NaSrLaF6 (P3), O substituting for F (next to 8 F, 1 La, 1 Na and 2 Sr), 16.7% O; GW (G0W0@HSE06) (remark: doubtful); calculated widest gap near the Fermi level 5.888 eV
ScHfRuCo (F-43m), (110) surface, 4.4 Å film; DFT-r2SCAN; density of states within about 0.2 eV of the Fermi level 0.672 states/eV per atom
Cu$_{2}$SiSe$_{3}$(010) surface (Cc), slab thickness = 5.8 Å; DFT (LDA) (remark: doubtful: it includes the strain energy of another functional's geometry); surface energy 0.5 J/m2
In$_{4}$Al$_{4}$S$_{7}$I (P1), close dopant pair; rMS-RPBEl (remark: doubtful: it includes the strain energy of another functional's geometry); interaction energy of the pair (negative for attraction) 0.495 eV